First-principles data

With DFT-HSE06, we obtain for Pu3Cl3F5 (P-62m, #189) a calculated energy gap for one spin direction of 6.43 eV.